First-principles data

When BiGaO$_3$ [P2$_1$/m, No. 11] is calculated with DFT-r2SCAN, the magnetic moment per atom is 0.00 μB/atom.
We ran DFT-r2SCAN on YNiHfN$_3$ [Imm2, No. 44] and found that its magnetic moment per atom is 0.00 μB/atom.